formula  symmetry  system  functional  electron affinity [eV]  measured
SrCaNi(PO₄)₂  P-1  (001)-oriented surface, top layer Ni, then O, from the bulk band edges  DFT-HSE06  1.80  -
nowackiite (Cu₆Zn₃As₄S₁₂)  -  (10-11)-oriented surface, top layer S, then Cu and Zn, from the bulk band edges  DFT-HSE06  4.64  -
K₂Cu₃(SeO₃)₄  P-1  (010)-oriented surface, top layer K, then O, from the bulk band edges  DFT-r2SCAN  3.87  -
sodium lithium aluminum fluoride Na₂LiAlF₆  P2₁/c  (001)-oriented surface, top layer 2 F, then LiAl, from the bulk band edges  DFT-r2SCAN  0.53  -
double perovskite lanthanum nickel manganite  P2₁/c  (010)-oriented surface, top layer 2 O, then La₂NiMnO₂, from the bulk band edges  r2SCAN+U  4.19  -
CoGeTe  Pbca  (100)-oriented surface, top layer Ge, then Te, from the bulk band edges  DFT-r2SCAN  4.81  -
Gd2Ti2O7  Cmc21  (110) surface, ending in O over Ti, from the bulk band edges  DFT-r2SCAN  3.11  -
cristobalite silica  P4₁2₁2  (001)-oriented surface, top layer O, then Si, from the bulk band edges  DFT-r2SCAN  3.54  SiO2 (phase not stated): electron affinity = 0.9 eV